{"compound": "monoclinic HfO2", "space_group": "P21/c", "system": "Mo on Hf's site, net spin 1 μB at charge -3 and 0 μB at charge -4, in a metastable form at charge -3", "method": "DD-r2SCAN", "remark": "one charge is never the lowest (negative U)", "mass-weighted structural difference ΔQ = (Σ mi ΔR_i²)^½ between charge states -3 and -4 [amu^½ Å]": 3.09, "maximum displacement of any atom between the q = -3 and q = -4 geometries [Å]": 0.22}